Mg₈Fe₃Sn in P6₃cm; PBE; heat of formation: 0.19 eV per atom
Sn₃ZnS₄ in P3m1; r²SCAN; heat of formation: -0.46 eV per atom